crystal & system & theory & remark & quadrupole interaction constant C_Q of the ⁷¹Ga nucleus [MHz] \\
\hline
amorphous InGaZnO4 of low density (4.75 g/cm³) & Ga atom (bonded to 5 O; 3.07 Å from the defect) at an O vacancy holding one H (charge +1; as H on metal; the missing O was bonded to 2 In and 1 Zn; nearest metals In at 1.7 Å, In at 2.4 Å, Ga at 3.1 Å, Zn at 3.3 Å and In at 3.6 Å) & LAK on r²SCAN geometries & such values missed their lab check; a learned potential made the glass & -16.6 \\